r2SCAN gives Cd4OSe3 (P-43m) a G-modulus of 14 GPa and a tensile modulus of 38 GPa.